First-principles data

1. oxygen interstitial close to the amorphous HfO2/amorphous InGaZn4O7 interface, 2.8 Å into the amorphous InGaZn4O7 from interface 1, bonded to 1 In + 1 O + 1 Zn at charge +1, bonded to 1 Ga + 3 Zn at charge -2, Fermi level at the VBM of amorphous InGaZn4O7, against O2 molecules: hybrid DFT (HSE06) (remark: one site in one model; not checked against measurements) formation energy (charge +1) 0.10 eV, formation energy (charge 0) 0.92 eV
2. Si [Fd-3m], interstitial Ag at the extrinsic stacking fault on (111), charge +1: HSE06 on r2SCAN geometries (VASP) (remark: not checked against measurements) segregation energy (on the lowest site in or beside the fault, negative if bound) -0.248 eV
3. α-cristobalite SiO2(101) with 4.9 single silanols per nm², Cl atom (bonded to Sn; 4.5 Å above the adsorbate-free surface's top heavy atom) of intact adsorbed SnCl4, coverage 0.61 per nm²: r2SCAN+rVV10 bond length Cl-Sn 2.33 Å
4. dissociative attachment process e + AsHCl2 → H + AsCl2⁻ in the gas phase: CCSD(T)//ωB97X-D3(BJ) (remark: not checked against measurements; a ground state's spin is unsure) thermochemical threshold energy at 0 K 0.99 eV
5. Hf0.5Zr0.5O2:Sc (Pca2₁, 6.25% cation-site substitution, 1.56% of O sites vacant for charge balance), (111) film at +2% biaxial strain, one quasi-random Hf15Zr15Sc2O63 cell, uniform polarization reversal through the tetragonal structure: DFT (LDA) (remark: the same calculation in r2SCAN+rVV10 missed its lab check; real films switch at far lower fields) intrinsic coercive field from the path's steepest slope (forward) 8.6 MV/cm, intrinsic coercive field from the path's steepest slope (backward) 8.8 MV/cm
6. YAl3N4 [Cm, no. 8], H_N, an ordered alloy, on the 2a site with 2 Al + 2 Y neighbours at a mean 1.99 Å: DFT (r2SCAN) unpaired electrons (charge +2) 0.0, unpaired electrons (charge +1) 1, unpaired electrons (charge 0) 0.0, local moment on the H atom (charge +1, in its PAW sphere) 0.00 μB
7. hexagonal lanthanum sesquioxide, Ti_La: DD-RSH-CAM distance from the Ti atom to its nearest neighbour, O (charge +1) 1.80 Å, displacement of the Ti atom from the lattice site (charge +1) 0.77 Å, distance from the Ti atom to its nearest neighbour, O (charge 0) 1.89 Å, displacement of the Ti atom from the lattice site (charge 0) 0.62 Å, distance from the Ti atom to its nearest neighbour, O (charge -2) 1.94 Å, displacement of the Ti atom from the lattice site (charge -2) 0.94 Å
8. bond-breaking step that turns adsorbed SiHCl into adsorbed SiH plus chlorine adatom on Ni/Si-terminated NiSi(111): RPBE//rev-vdW-DF2 (remark: not checked against measurements) reaction energy (each species adsorbed separately) -0.81 eV
9. neutral Fe atom interacting with a neutral Ru atom in vacuum, lowest electronic state found, head-on collision, by centre-of-mass energy: scalar-relativistic LDA (remark: not checked against measurements) distance of closest approach (at 1000 eV) 0.598 Å, distance of closest approach (at 3000 eV) 0.4206 Å
10. intralayer C interstitial in free-standing monolayer 2H-MoSe2: hybrid DFT (HSE06) (remark: the same atoms are lower as another defect; not checked against measurements) binding energy of the free neutral atom to the sheet (positive if bound) 3.82 eV
11. zirconium(III) nitride [Fm-3m, no. 225], randomly distributed substitutional C on N sites, 2.9 per 100 lattice sites, or 6% of the N sites, atoms at rest, averaged over directions: LDA + Kubo-Greenwood on PBEsol geometries (remark: not checked against measurements) residual resistivity 1.9 μΩ cm, residual resistivity per defect concentration 0.66 μΩ cm per % of sites
12. one F atom replacing one O atom in a-InGaZnO4 at a reduced density of 5.24 g/cm³, at an O site originally bonded to Ga at 1.81 Å, Ga at 1.85 Å, Zn at 2.01 Å, Fermi level at the conduction band minimum, against ½F2 and ½O2: DFT (r2SCAN) (remark: a learned potential made the glass; not checked against measurements; one site in one model; may include the glass's own relaxation) formation energy (charge +1) -0.47 eV
13. hydroxylated monoclinic ZrO2(-111) surface with a bridging OH density of 4.5 nm⁻², reaction O-H* + AlMe2Cl → O-AlMeCl* + CH4 (first ligand exchange), 1.33 nm² cell: HSE06-D3(BJ)//r2SCAN+rVV10 (remark: r2SCAN+rVV10 missed its lab check on barriers; a lower path may exist) activation barrier (from the adsorbed state) 0.67 eV, transition-state energy (relative to the separated reactants) -2.18 eV, reverse barrier (from the adsorbed products) 1.69 eV
14. (0001) face of beta-Si3N4 bearing 6.0 NH2 and 6.0 NH species per square nanometre, C atom (in C6H19HfN4; bonded to 3 H and C; one of 2 alike) of the adsorbed product of the step N-Hf(NEtMe)3* + N2H4 → N-Hf(NEtMe)2(NHNH2)* + HNEtMe (earlier: Hf(NEtMe)4 binds at N-H and loses NEtMe as HNEtMe), coverage 0.67 per nm²: HSE06 ΔSCF on r2SCAN+rVV10 geometries (remark: not checked against measurements; the product may have lower forms) core-level C 1s binding-energy shift (relative to C bonded to 3 H and C in gaseous Hf(NEtMe)4) -1.50 eV
15. thermal ALD of Co on Co(0001) from CoCl2, then NH3, then H2, doses: 10 Pa for 2 s then 100 Pa for 10 s then 100 Pa for 10 s, with 5 s purges: a mean-field microkinetic model on rev-vdW-DF2 (worse than guessing on published processes) (remark: this model missed its lab check; growth may be false or begin too cold, as the functionals may put it too far downhill; no growth of Co; that may be false, as this functional puts deposition too far uphill; growth may be false, as a reactant would probably just condense) net Co growth per cycle (100 °C) 0.00 atoms/nm²
16. amorphous carbon-doped silicon oxide (SiCOH) with a methyl/Si molar ratio of two thirds (represented by Si27C18O45H54), reaction Si-CH3 + NH3 → Si-NH2 + CH4 of one molecule with one Si-CH3 bond, at one 1.83 Å bond picked as typical, with the attacked Si bonded to 3 O and 1 C, and the leaving C to 3 H and 1 Si at angles of 108°, 111° and 113° to the bond, with the molecule beside it, before it reacts: r2SCAN+rVV10 (remark: the glass is a bond-switching model) Bader charge of the attacked Si 3.15 e, Bader charge of the leaving C -0.80 e, Bader charge of the molecule's N -1.19 e, Bader charge of the transferred H 0.39 e
17. amorphous Ga2O3, Ga atom (neighbours O at 1.84, 1.85 and 1.89 Å; nearest metal Ga at 3.17 Å; 3.75 Å from the defect) with the most spin in its sphere at an O vacancy holding two H (charge +1; as one H on metal and a hydroxyl; the missing O was bonded to 3 Ga; nearest metals Ga at 2.0 Å, Ga at 2.2 Å, Ga at 2.6 Å, Ga at 2.7 Å and Ga at 2.9 Å): DFT (r2SCAN) (remark: not checked against measurements; a learned potential made the glass; this method's Ga and In couplings were 30 to 70% too small in two measured radicals; the isotropic part lacks core polarization; this form is never the stable one in HSE06) isotropic ⁶⁹Ga hyperfine coupling 2867 MHz, principal ⁶⁹Ga hyperfine value (smallest in size) 2785 MHz, principal ⁶⁹Ga hyperfine value (middle in size) 2786 MHz, principal ⁶⁹Ga hyperfine value (largest in size) 3031 MHz
18. epitaxial Ir strained to the in-plane lattice of Ag(100): DFT (PBEsol) (remark: the same calculation in r2SCAN+rVV10 missed its lab check on wetting) energy per atom to add monolayer 1 from the unstrained bulk metal (negative if it wets) 2.07 eV, energy per atom to add monolayer 2 from the unstrained bulk metal -0.40 eV, energy per atom to add monolayer 3 from the unstrained bulk metal 0.22 eV, change in surface energy from the first monolayer, against the bulk metal 4.04 J/m², binding energy per atom of the first monolayer against free atoms (positive if bound) 6.30 eV, energy per atom to bury the first monolayer under the substrate's top layer -0.75 eV
19. unsupported (11-20) nanosheet of 10 cation layers taken from the wurtzite polymorph of ZnO (P6_3mc), with 1 HF taken up on each face per 29 Å² cell: r2SCAN+rVV10 (remark: not checked against measurements) spacing between cation layers 1 and 2 (counted from the surface, mean of both faces) 1.534 Å, spacing between cation layers 2 and 3 (counted from the surface, mean of both faces) 1.645 Å, spacing between cation layers 3 and 4 (counted from the surface, mean of both faces) 1.603 Å, spacing between cation layers 4 and 5 (counted from the surface, mean of both faces) 1.623 Å, spacing between cation layers 5 and 6 (counted from the surface, mean of both faces) 1.610 Å
20. Au at the Cu(111)/TiN(111) coincidence interface with N-terminated TiN, most stable site, one solute atom per 0.66 nm², matched at 4:3 surface cells, rotated by 30°, TiN strained by -2.4% and -2.4%: DFT (r2SCAN) (remark: an idealized interface, with no sites tried inside the TiN) shortest Au-Cu distance from the solute 2.59 Å, Bader charge of the Au solute -0.58 e, Voronoi volume of the Au solute 12.4 Å³
21. AlN(10-10), with one NH2 on each top Al and one H on each top N, band of the antisymmetric Al-N stretch of NH bonded to three Al (mixed with the skeletal bend at NH bonded to three Al; one mode per cell) at the reacting site after the step N-H* + HfCl4 → N-HfCl3* + HCl, 0.9 nm² cell: DFT (PBEsol) (remark: not checked against measurements; the product may have lower forms; less sure, as it couples to atoms that were held; rough, from few k-points) infrared intensity (per cell, summed over both in-plane directions) 130 km/mol
22. SiMe4 adsorbed on bare Ru(0001), coverage 0.99 per nm², intact: r2SCAN+rVV10 shortest bond from adsorbate H to surface Ru 2.10 Å, largest change in C-H bond length on adsorption 0.029 Å
23. TiN(111), with a full layer of O in the places of the next N, and H on one O in three, surface Ti atom (bonded to 3 O, and to 2 O of the adsorbate; 0.9 Å above the adsorbate-free surface's top heavy atom) beside reacted H2O2 (split into 2 × OH (on Ti)), coverage 1.08 per nm²: RPBE ΔSCF on r2SCAN+rVV10 geometries (remark: its lab check passed, but had no case like this; an idealized termination; its calibration, in a metal, may not carry over; other products may be lower) core-level Ti 2p3/2 binding energy (from the Fermi level, calibrated to one measured line) 456.10 eV
24. gas-phase dissociative electron attachment e⁻ + MoOCl(OtBu) → MoO(OtBu) + Cl⁻: B2GP-PLYP-D3(BJ)//ωB97X-D3(BJ) (remark: not checked against measurements) thermochemical threshold energy at 0 K 0.88 eV